First-principles data

Hf2ZnAl3 in R-3m, (02-21) face by r2SCAN => surface energy σ 1.9 J/m²
KGaGe in P63/mmc, (0001) surface by r2SCAN => surface energy σ 0.5 J/m²
luzonite-type In3GaAs4 in P-43m, (110) surface by r2SCAN => surface energy σ 0.6 J/m²
Cu2ZrTe3 in C2/m, (10-1) face by PBEsol => surface energy σ 0.3 J/m²
Hf4GeC2 in Cmcm, (001) face by r2SCAN+rVV10 => surface energy σ 2.4 J/m²
CdBiSb in P1, (10-2) face by RPBE => surface energy σ 0.1 J/m²
bcc Co, (110) face by RPBE => surface energy σ 2.0 J/m² [measured: Co (Fm-3m): mean surface energy 1.95 J/m² (solid at melting point)]
Zn2TiO4 in Pnma, (210) face by r2SCAN => surface energy σ 0.7 J/m²